DFT results

[harmonic transition-state theory on optB88-vdW//rev-vdW-DF2] H2O2(ads) → 2 OH(ads) on Rh(111) with 11.9 preadsorbed O atoms per nm², 1.01 nm² of surface per periodic cell (remark: the same calculation in rev-vdW-DF2 missed its lab check on clean surfaces' barriers; any barrier to entering the layer is left out): log10 of the reaction probability per collision from the gas (300 °C, if the layer doesn't block it) = -0.3
[harmonic transition-state theory on rev-vdW-DF2] dissociation of adsorbed N2O into adsorbed N2 and O on N(CH3)2-precovered Mo(110) (4.5 N(CH3)2 per nm²), 1.12 nm² of surface per periodic cell (remark: this method missed its lab check on clean surfaces' barriers; the barrier may be far too high, as the path may not begin at the reactant's lowest pose; the barrier may be far too high, as the top wasn't joined to the reactant; any barrier to entering the layer is left out; no saddle, as the path falls straight to the products): log10 of the reaction probability per collision from the gas (300 °C, if the layer doesn't block it) = 0.0
[harmonic transition-state theory on r²SCAN+rVV10//rev-vdW-DF2] reaction Ir(EtCp)(chd)* → Ir(chd)* + (EtCp)* on Ir(111) precovered with 7.4 O per nm², 1.61 nm² cell, chd: 1,3-cyclohexadiene (remark: the same calculation in rev-vdW-DF2 missed its lab check on clean surfaces' barriers; any barrier to entering the layer is left out; only an estimate, as no saddle converged; may be too fast, as any rise to the separated fragments isn't counted): log10 of the reaction probability per collision from the gas (300 °C, if the layer doesn't block it) = -0.1
[harmonic transition-state theory on RPBE//rev-vdW-DF2] the reaction CH3OH* → CH2OH* + H* on Ru(0001) precovered with 1.3 (Cp) per nm², 1.59 nm² cell (remark: any barrier to entering the layer is left out): log10 of the reaction probability per collision from the gas (300 °C, if the layer doesn't block it) = -11.7
[harmonic transition-state theory on rev-vdW-DF2] the reaction Cu(P(CH3)3)(acac)* → Cu(CH3C(O)CHC(CH2)O)(P(CH3)3)* + H* on Al-terminated θ-CuAl2(001) precovered with 21.9 Cu per nm², 1.83 nm² cell, acac: acetylacetonate (remark: this method missed its lab check on clean surfaces' barriers; the surface itself rearranges; counts from the reactant's rearranged layer; the top may be too high, as its layer is in a higher form than the reactant's; the layer is metastable; may be too fast, as any rise to the separated fragments isn't counted): log10 of the reaction probability per collision from the gas (300 °C) = 0.0
[harmonic transition-state theory on rev-vdW-DF2] reaction ScCp2Cl* → Sc(cyclo[CCHCHCHCH])CpCl* + H* on Al/Sc-terminated Al3Sc(111) precovered with 10.3 H per nm², 2.03 nm² of surface per periodic cell (remark: this method missed its lab check on clean surfaces' barriers; any barrier to entering the layer is left out; may be too fast, as any rise to the separated fragments isn't counted): log10 of the reaction probability per collision from the gas (300 °C, if the layer doesn't block it) = -5.3
[harmonic transition-state theory on rev-vdW-DF2] reaction Co(Me-amd)2* → Co(Me-amd)* + Me-amd* on Si-terminated CoSi2(111) precovered with 8.1 Cl per nm², 1.49 nm² cell, Me-amd: N,N'-dimethylacetamidinate (remark: this method missed its lab check on clean surfaces' barriers; the surface itself rearranges; the layer rearranges into a higher form than its reference, and a lower one may exist; only an estimate, as no saddle converged; may be too fast, as any rise to the separated fragments isn't counted): log10 of the reaction probability per collision from the gas (300 °C, if the layer doesn't block it) = -21.5
[harmonic transition-state theory on r²SCAN+rVV10//rev-vdW-DF2] the reaction Al(CH3)2Cl* → Al(CH3)2* + Cl* on Al-terminated γ-TiAl(110) precovered with 6.6 I per nm², 1.37 nm² cell (remark: the same calculation in rev-vdW-DF2 missed its lab check on clean surfaces' barriers; the surface itself rearranges; the layer rearranges into a higher form than its reference, and a lower one may exist; may include a further rebuilding of the surface; any barrier to entering the layer is left out; the slab's lower magnetic state isn't used; may be too fast, as any rise to the separated fragments isn't counted): log10 of the reaction probability per collision from the gas (300 °C, if the layer doesn't block it) = -5.1
[harmonic transition-state theory on r²SCAN+rVV10//rev-vdW-DF2] elementary step SiH3N(CH3)2* → N(CH3)2* + SiH3* over the Si termination of TaSi2(10-12) in the presence of preadsorbed tantalum (17.7 atoms/nm²), 1.53 nm² of surface per periodic cell (remark: the same calculation in rev-vdW-DF2 missed its lab check on clean surfaces' barriers; the layer has a lower arrangement that the search missed; may be too fast, as any rise to the separated fragments isn't counted; further bonds break past the saddle): log10 of the reaction probability per collision from the gas (300 °C) = 0.0
[harmonic transition-state theory on rev-vdW-DF2] the reaction H2* → 2 H* on Si-terminated tetragonal WSi2(112) precovered with 9.6 Cl per nm², 1.24 nm² cell (remark: this method missed its lab check on clean surfaces' barriers; the barrier may be far too high, as the path may not begin at the reactant's lowest pose; the saddle has no imaginary mode on a rigid slab; the surface itself rearranges; counts from the reactant's rearranged layer; the search may have missed a lower arrangement of the layer; may include a further rebuilding of the surface; DFT didn't follow the whole path): log10 of the reaction probability per collision from the gas (300 °C, if the layer doesn't block it) = -7.4
[harmonic transition-state theory on RPBE//rev-vdW-DF2] dissociation of adsorbed TiI4 into TiI3* and I* on Si-terminated TiSi2(111) (C54 structure) bearing 5.9 I atoms per nm², 1.36 nm² of surface per periodic cell (remark: the layer has a lower arrangement that the search missed; the surface itself rearranges; only an estimate, as no saddle converged; may be too fast, as any rise to the separated fragments isn't counted): log10 of the reaction probability per collision from the gas (300 °C, if the layer doesn't block it) = -48.7